Computed values

crystal; method; remark; result
one Zn atom on free-standing monolayer h-BN with a 21.8° tilt boundary of pentagons and heptagons, with N-N bonds; r²SCAN+rVV10; not checked against measurements; "barrier to pass through the sheet from where it lands (from above) 2.86 eV; barrier to pass through the sheet from where it lands (from below) 2.82 eV"
Ni (single atom) / free-standing 1L h-BN with divacancy; RPBE on r²SCAN+rVV10 geometries; "not checked against measurements; leaving the opening costs more"; barrier to pass through the sheet from where it lands 0.41 eV
one Al atom on a perfect, vacancy-free 1H-WS2 ML sheet (freestanding); rev-vdW-DF2 on r²SCAN+rVV10 geometries; not checked against measurements; barrier to pass through the sheet from where it lands 4.56 eV
single cesium atom on free-standing graphene with a four-atom vacancy centred on one C with its three neighbours, its 6 edge atoms each bonded to one H; rev-vdW-DF2 on r²SCAN+rVV10 geometries; not checked against measurements; barrier to pass through the sheet from where it lands 2.99 eV
lone V atom on a free-standing graphene membrane with a divacancy, 4 of its perimeter carbon atoms being replaced by N; HSE06+rVV10 on r²SCAN+rVV10 geometries; "not checked against measurements; leaving the opening costs more"; barrier to pass through the sheet from where it lands 0.04 eV
Ni single atom on pristine GaS monolayer, free-standing; rev-vdW-DF2 on r²SCAN+rVV10 geometries; "not checked against measurements; a trap on the path costs more to leave"; barrier to pass through the sheet from where it lands 0.79 eV
single Br atom on a pristine freestanding h-BN monolayer; HSE06-D3(BJ) on r²SCAN+rVV10 geometries; "r2SCAN+rVV10 missed the one such barrier measured; bonds of the sheet break open; the atom probably desorbs more easily than it passes; partly strain, at r2SCAN+rVV10's lattice constant"; barrier to pass through the sheet from where it lands 10.90 eV
Zr single atom + V_S(top) + V_S(bottom), same column, in free-standing 1H-TaS2 monolayer; rev-vdW-DF2; not checked against measurements; barrier to pass through the sheet from where it lands 2.58 eV